{"compound": "zinc-blende GeSi", "space_group": "F-43m", "system": "interstitial O, ordered model, neutral", "method": "r2SCAN + T-matrix and Boltzmann transport", "remark": "this method missed its lab check; the real, disordered material conducts heat much less well; rough, as an atom is too loosely held to be harmonic", "lattice thermal conductivity at 300 K (1e17 defects/cm³) [W/(m K)]": 127, "lattice thermal conductivity at 300 K (1e18 defects/cm³) [W/(m K)]": 124, "lattice thermal conductivity at 300 K (1e19 defects/cm³) [W/(m K)]": 109, "lattice thermal conductivity at 300 K (1e20 defects/cm³) [W/(m K)]": 63.8, "lattice thermal conductivity at 300 K (1e21 defects/cm³) [W/(m K)]": 24.0}
{"compound": "CO on amorphous Al2O3 with 7.2 OH/nm²", "system": "molecular adsorbate, areal density 0.90 nm⁻²", "method": "r2SCAN+rVV10", "remark": "one small patch, and a learned potential made the glass; the surface is metastable, as it has a lower form", "shortest bond from adsorbate C to surface Al [Å]": 2.26, "largest change in C-O bond length on adsorption [Å]": -0.004}
{"compound": "cleavage of the Y–O bond by HCl in water for the YCl2(H2O)-OY(OH)2(H2O) cluster model of Y2O3", "system": "+3 explicit H2O, 1 M etchant in already associated form, alternative to the lowest route found, entering ligand binds the metal first", "method": "ωB97M-V/SMD//B3LYP-D4", "remark": "this method missed its lab check; the metal has fewer neighbors than in many solids, so may react far more easily than its film; the metal may hold too few waters; ωB97M-V's barriers on metals are below measured ones; forms with a further bridge, which can be much lower, were left out", "Gibbs energy barrier at 25 °C (largest rise from the reactants or any minimum reached first) [kJ/mol]": 72.5}
{"compound": "amorphous TiO2 surface bearing 4.1 OH groups per nm²", "system": "reaction O-H* + MoCl5 → O-MoCl4* + HCl at a full inhibitor layer of butylphosphonic acid (bound by BuPO3H2 + OH* → PC4H10O3* + H2O; 3.4 per nm²), in-plane cell area 1.46 nm², pressure of the gas 10 Pa", "method": "transition-state theory on HSE06-D3(BJ)//r2SCAN+rVV10", "remark": "not checked against measurements; from a constrained structure, not a true saddle; one patch of a glass that a learned potential made; with estimated vibrations", "log10 of the rate constant of the reaction from the adsorbed state in s⁻¹ (400 °C)": -9.0}
{"compound": "In2O3 (Ia-3) doped on In sites at an atomic ratio Ti/(Ti + In) = 6.25% (1.9×10²¹ cm⁻³)", "system": "periodically repeated neutral dopants, site with 6 O neighbors and point symmetry 2, r2SCAN lattice constants of the pristine host, no SOC", "method": "LAK on r2SCAN geometries", "remark": "the same calculation in HSE06 missed its lab check; another form is close in energy, and other methods may prefer it", "rise of the absorption edge (undoped host with as many electrons in rigid bands) [eV]": 1.680, "optical effective mass (undoped host with as many electrons in rigid bands) [m_e]": 0.463, "unscreened plasma energy (undoped host with as many electrons in rigid bands) [eV]": 2.39}
{"compound": "bare (100)-oriented silicon surface with asymmetric dimers in a primitive (2×2) pattern", "system": "C atom (in CH3AlCl; bonded to 3 H and Al) of reacted AlMe2Cl (split into CH3AlCl (on Si) and CH3 (on Si)), coverage = 0.85/nm2", "method": "PBEsol ΔSCF on r2SCAN+rVV10 geometries", "remark": "not checked against measurements; other products may be lower", "core-level C 1s binding-energy shift (relative to C bonded to 3 H and Al in gaseous AlMe2Cl) [eV]": -2.07}
{"compound": "(101)-oriented alpha-cristobalite SiO2 with a silanol number of 4.9 OH/nm2 (all single silanols)", "system": "reaction O-SiHCl2* + H → O-SiHCl* + HCl (ligand's removal by a hydrogen atom; following O-H* + SiHCl3 → O-SiHCl2* + HCl; the grafted Si is bonded to one O of the surface), periodic cell with a 1.63 nm² cross section", "method": "rev-vdW-DF2//r2SCAN+rVV10", "remark": "not checked against measurements", "activation barrier (from the adsorbed state) [eV]": 0.45, "transition-state energy (relative to the separated reactants) [eV]": 0.38, "reverse barrier (from the adsorbed products) [eV]": 0.58, "overall barrier (largest rise from any state to a later one, desorption included) [eV]": 0.45}
{"compound": "Be-doped monoclinic HfO2 (P21/c) with Be on 9.38% of cation sites and charge-compensating vacancies on 4.69% of O sites", "system": "zero external stress, random alloy modelled by one Hf29Be3O61 SQS", "method": "HSE06 on r2SCAN+rVV10 geometries", "remark": "not checked against measurements; the polar phase is strongly distorted; a more distorted form of the stress-free polar phase is lower", "energy relative to the polar Pca21 phase [meV per formula unit]": -84.4}
{"compound": "a-In–Ga–Zn–O with cation ratio In:Ga:Zn = 2:2:1", "system": "O atom (bonded to 2 Ga and 1 Zn; 3.09 Å from the defect) at interstitial H (charge -1; as a hydroxyl; nearest metals Ga at 2.3 Å, Ga at 2.8 Å, In at 2.9 Å, Zn at 2.9 Å and In at 3.3 Å)", "method": "r²SCAN", "remark": "such values missed their lab check; a learned potential made the glass; metals trap two of the electrons, and in HSE06 such forms are almost never as stable as charge +1; includes a lasting rearrangement of the glass", "quadrupole coupling C_Q of ¹⁷O [MHz]": 5.06, "field-gradient asymmetry η": 0.58}
{"compound": "the reaction CNH* → NH* + C* on Al/Ir-terminated IrAl(110)", "method": "optB88-vdW//rev-vdW-DF2", "remark": "the same calculation in rev-vdW-DF2 missed its lab check", "activation barrier from the adsorbed reactant [eV]": 2.02}
{"compound": "amorphous In-Ga-Zn oxide (In:Ga:Zn = 4:1:1)", "system": "O atom (bonded to 1 In and 2 Zn at 1.82 to 2.06 Å), defect-free, quenched sample 2", "method": "LAK on r2SCAN geometries", "remark": "such values missed their lab check; a learned potential made the glass", "quadrupole coupling C_Q of ¹⁷O [MHz]": 3.40}
{"compound": "a-In–Ga–Zn–O with cation ratio In:Ga:Zn = 1:1:4", "system": "O atom (bonded to 4 Zn; 3.14 Å from the defect) at an O vacancy holding one H (charge -1; as H on metal; the missing O was bonded to 4 Zn; nearest metals Zn at 1.5 Å, Zn at 1.7 Å, In at 2.1 Å, Zn at 2.7 Å and Zn at 3.3 Å)", "method": "HSE06 on r2SCAN geometries", "remark": "such values missed their lab check; a learned potential made the glass; it may ionize in a larger cell; metals trap two of the electrons, and in HSE06 such forms are almost never as stable as charge +1", "quadrupole coupling C_Q of ¹⁷O [MHz]": -2.44}
{"compound": "Al3Sc", "space_group": "Pm-3m, #221", "system": "O diffusing interstitially, at the top of the highest barrier on the 3D diffusion pathway, 3 Al and 2 Sc neighboring O", "method": "r²SCAN", "Bader charge of O [e]": -1.83, "Bader volume of O [Å³]": 12.3}
{"compound": "amorphous In-Ga-Zn oxide (In:Ga:Zn = 2:1:1)", "system": "O atom (neighbours Zn at 1.92 Å (which has 4 O), Zn at 1.95 Å (4 O), In at 2.15 Å (6 O), Ga at 2.19 Å (5 O); 3.09 Å from the defect) at an O vacancy holding one H (charge +1; as H on metal; the missing O was bonded to 1 Ga and 2 Zn; nearest metals Ga at 1.9 Å, Zn at 2.0 Å, Zn at 2.8 Å, Zn at 3.0 Å and Zn at 3.3 Å)", "method": "LAK ΔSCF on r2SCAN geometries", "remark": "not checked against measurements; a learned potential made the glass; without the cell's charged background, about 0.2 eV higher per unit of positive charge", "core-level O 1s binding-energy shift (relative to its element's mean in the defect-free film) [eV]": -0.20}
{"compound": "asymmetric 53° grain boundary (-3 -15 1)/(-1 -15 3) in C49 ZrSi2", "method": "PBEsol + Landauer transport", "remark": "the same calculation in r2SCAN missed its lab check on pure metals' clean boundaries; a lower structure may exist", "specific resistance [fΩ m²]": 5.40, "mean electron reflection probability (incident from the (-3 -15 1) grain) [%]": 60.6, "mean electron reflection probability (incident from the (-1 -15 3) grain) [%]": 62.7, "Landauer conductance per area [×10¹⁵ S/m²]": 0.1141}
{"compound": "dissociative electron attachment to gas-phase IrCl3Br yielding Cl⁻ and IrCl2Br", "method": "r2SCAN-D4//ωB97X-D3(BJ)", "remark": "not checked against measurements; a ground state's spin is unsure", "thermochemical threshold energy at 0 K [eV]": -0.98}
{"compound": "cubic BAs", "space_group": "F-43m", "system": "C on As's site, charge -1", "method": "HSE06", "remark": "from a small supercell, whose images affect the defect strongly", "distance from C to B (the 4 nearest B) [Å]": 1.72, "stretching force constant between C and B (the 4 nearest B) [eV/Å²]": 5.8}
{"compound": "amorphous Ta2O5 surface bearing 4.7 OH groups per nm²", "system": "reaction MoOF4 → MoOF3* + F*, lateral cell area: 1.27 nm²", "method": "ωB97M-V//r2SCAN+rVV10", "remark": "r2SCAN+rVV10 missed its lab check on barriers; one patch of a glass that a learned potential made; the slab has a lower form", "transition-state energy (relative to the separated reactants) [eV]": -1.26}
{"compound": "CCCHCHO + O → CCCHCO + OH reaction with all species adsorbed on Cu(111)", "method": "harmonic transition-state theory on rev-vdW-DF2", "remark": "this method missed its lab check on barriers", "log10 of the forward rate constant in s⁻¹ (200 °C, per site at unit coverages)": -0.6, "log10 of the forward rate constant in s⁻¹ (300 °C, per site at unit coverages)": 1.7, "log10 of the forward rate constant in s⁻¹ (400 °C, per site at unit coverages)": 3.4, "log10 of the backward rate constant in s⁻¹ (300 °C, per site at unit coverages)": 3.3}
{"compound": "TiN(001)/monoclinic HfO2(010)/TiN(001) capacitor", "system": "added F atom (bonded to 2 Hf at 2.18 to 2.23 Å with an angle of 102°; 4.4 Å into the monoclinic HfO2(010) from the electrode's outer plane) at F on O's site (4.4 Å into the monoclinic HfO2(010) from the electrode's outer plane) in a stack", "method": "r²SCAN", "remark": "one small model of the interface; the stack has a lower, rebuilt form; includes a wider rearrangement of the stack", "Bader charge of F (ground state) [e]": -0.81}
{"compound": "V substituting for Ru in amorphous Ru50Ta50", "system": "mean of the per-site values", "method": "PBEsol on r2SCAN geometries", "remark": "not checked against measurements; a learned potential made the glass; only 2 sites gave a value", "substitution energy (against bulk V and bulk Ru) [eV]": 0.18}
{"compound": "H/O/TiN(111) with a full O layer on the next-layer N sites and an H:O ratio of 1:3, H sitting on O", "system": "reaction O-H* + MoO2Cl2 → O-MoOCl2(OH)* at a full inhibitor layer of trimethoxy(propyl)silane (bound by Si(nPr)(OMe)3 + H* → SiC5H13O2* + CH4O; 1.8 per nm²), lateral cell area: 1.62 nm²", "method": "r2SCAN+rVV10", "remark": "not checked against measurements; from a constrained structure, not a true saddle", "transition-state energy (relative to the separated reactants) [eV]": -1.11, "shift of the transition-state energy by the inhibitor (inhibited less uninhibited surface, each at its best site) [eV]": -0.36}
{"compound": "a free-standing (101) film of 8 cation layers cut from polar orthorhombic (Pca21) ZrO2", "system": "polar axis c, with 1 × (O replaced by NH) on each face per 37 Å² cell", "method": "r2SCAN+rVV10", "remark": "not checked against measurements; it may have no barrier to the lower form; sensitive to the arrangement of H; only metastable; the k-mesh can miss a band edge", "ionisation energy (polarization's positive face) [eV]": 3.60, "ionisation energy (polarization's negative face) [eV]": 5.87, "electron affinity (polarization's positive face) [eV]": 1.81, "electron affinity (polarization's negative face) [eV]": 4.09, "computed band gap (counting any surface states) [eV]": 1.78}
{"compound": "ScAl", "space_group": "Pm-3m, #221", "system": "Cl diffusing interstitially, at 1 bar Cl2, assuming a dilute solution and no compound formation", "method": "RPBE + harmonic transition-state theory on rescaled r2SCAN geometries and vibrations", "remark": "not checked against measurements", "log10 of the permeability in atoms/(m s) (100 °C)": -15.2, "log10 of the permeability in atoms/(m s) (400 °C)": -0.4, "log10 of the permeability in atoms/(m s) (800 °C)": 6.5}
{"compound": "the gas-phase protolysis NbCl5 + (CH3)2NNH2 → Nb(CH3N(CH3)NH)Cl4 + HCl", "method": "ωB97M-V//ωB97X-D3(BJ)", "Eckart tunneling factor at the highest transition state (100 °C)": 1, "Eckart tunneling factor at the highest transition state (200 °C)": 1, "Eckart tunneling factor at the highest transition state (300 °C)": 1, "Eckart tunneling factor at the highest transition state (400 °C)": 1}
{"compound": "β-Si3N4 (0001) facet functionalized with NH2 at 6.0/nm² and NH at 6.0/nm²", "system": "C atom (in C4H12NSi; bonded to 2 H, N and C; one of 2 alike) of the adsorbed product of the step N-H* + SiH2(NEt2)2 → N-SiH2(NEt2)* + HNEt2, coverage = 0.67/nm2", "method": "PBEsol ΔSCF on r2SCAN+rVV10 geometries", "remark": "its lab check passed, but had no case like this; the product may have lower forms", "core-level C 1s binding energy (from the vacuum level of the adsorbate-free surface, calibrated to one measured line) [eV]": 289.95}
{"compound": "α-GeTe", "system": "erbium atom occupying a germanium lattice site", "method": "r2SCAN+rVV10", "Bader charge of the Er atom (defect charge +1) [e]": 1.73}
{"compound": "MoCl5* + BH2* → MoCl4* + BH2Cl* on Mo(321)", "method": "r2SCAN+rVV10//rev-vdW-DF2", "remark": "this method puts whole depositions too far uphill", "reaction energy (each species adsorbed separately) [eV]": 0.41}
{"compound": "clean (010)-oriented NiSi surface (Pnma convention, b shorter than a and c)", "system": "S atom (in OS; bonded to O, and to Si and Ni of the surface) of reacted SOCl2 (split into OS (on Ni and Si) and 2 × Cl (on Si)), coverage = 0.89/nm2", "method": "RPBE ΔSCF on r2SCAN+rVV10 geometries", "remark": "not checked against measurements; the thin slab distorts; the surface is metastable, as it has a lower form; other products may be lower", "core-level S 2p3/2 binding-energy shift (relative to S bonded to O and 2 Cl in gaseous SOCl2, after adding the adsorbate-free surface's work function) [eV]": -6.77}
{"compound": "a shorted capacitor of polar (Pca21) ZrO2 (001) between Ti(0001) electrodes", "system": "8 cation planes thick, hcp Ti strained to fit the film, abrupt single-domain model, polarization counted from cubic fluorite", "method": "PBEsol with a finer k-mesh on r2SCAN+rVV10 geometries", "remark": "the same calculation in HSE06 missed its lab check; the film became distorted at an interface", "electron barrier (interface that the polarization points away from) [eV]": 0.56, "electron barrier (interface that the polarization points toward) [eV]": 0.51, "hole barrier (interface that the polarization points away from) [eV]": 3.27, "hole barrier (interface that the polarization points toward) [eV]": 3.32}
{"compound": "dissociative ionization of gas-phase GeH(OH)3 by electron impact to give Ge(OH)3⁺ + H + 2e⁻", "method": "B2GP-PLYP-D3(BJ)//ωB97X-D3(BJ)", "remark": "not checked against measurements", "thermochemical threshold energy at 0 K [eV]": 11.11}
{"compound": "Ir–Tl pair (neutral atoms, isolated)", "system": "head-on impact, CM-frame energies, lowest electronic state obtained", "method": "scalar-relativistic MP2", "remark": "not checked against measurements; lacks spin-orbit coupling, which matters here", "distance of closest approach (at 30 eV) [Å]": 1.554, "distance of closest approach (at 100 eV) [Å]": 1.291}